First-principles data

Cu3GaS4 in I-42m | r2SCAN meta-GGA | total magnetic moment per atom: 0.00 μ_B/atom
NiOsO4 in Cmmm | r2SCAN meta-GGA | total magnetic moment per atom: 0.16 μ_B/atom
MoRh2 in Pnma | r2SCAN meta-GGA | total magnetic moment per atom: 0.00 μ_B/atom
Rb2ZrSe3 in C2/c | r2SCAN+rVV10 | total magnetic moment per atom: 0.00 μ_B/atom